Nb2TaN3 (Immm), at 6 GPa
functional: r²SCAN
a-axis length: 3.096 Å
unit-cell parameter b: 4.378 Å
c-axis length: 9.353 Å
density: 10.71 g/cc
mean nearest-neighbor separation: 2.164 Å
minimum first-shell coordination distance d_min of N: 2.135 Å

AuTi4AsO2 (P-6m2)
functional: MACE-MPA-0 (machine-learned potential)
remark: doubtful: it relaxed to a cell whose proportions differ from the given one's by over 8%
V/N: 13.1 Å³/atom

AlGa5N2As4 (Cm), under uniaxial strain of -1.5% in the [001] direction
functional: PBEsol
V/N: 18.1 Å³/atom

Ti4ZnRh (P4/nmm), at 4 GPa
functional: r²SCAN
density of electronic states g(E) within roughly 0.4 eV on either side of the Fermi level: 0.625 states/eV per atom

AgW6Se8 (R-3)
functional: r²SCAN
density of electronic states g(E) within roughly 0.4 eV on either side of the Fermi level: 0.523 states/eV per atom

Hf3PAs (Cmcm)
functional: PBEsol
remark: without LO-TO splitting
highest phonon wavenumber at q = 0 (without LO–TO splitting): 350 1/cm

Fe2Ni3Cu (P4/mmm), -1.5% biaxial strain in the (110) plane
functional: SevenNet-0 (machine-learned potential)
V/N: 11.3 Å³/atom

Zr4GeC2Se (P-6m2)
functional: MACE-MPA-0 (machine-learned potential)
lowest optical phonon frequency at Γ (imaginary shown as negative): 76.54 1/cm